[r²SCAN+rVV10] triclinic F1 Se1 Te1 (P-1, #2): heat of formation = -0.8 eV/atom